Calculated properties

## AlN(10-10), with one NH2 on each top Al and one H on each top N, F atom (in F5W; bonded to W; accepting 2 H bonds from N; one of 4 alike) of reacted WF6 (split into F5H2NW (with NH2 from the slab, on N) and F (on Al)), coverage 1.08 per nm²
r2SCAN+rVV10 results
remark: other products may be lower
bonded F–W distance: 1.97 Å
minimum H···A hydrogen-bond distance with this atom as acceptor A and N as donor: 1.97 Å
height relative to the topmost heavy atom of the surface before adsorption: 0.7 Å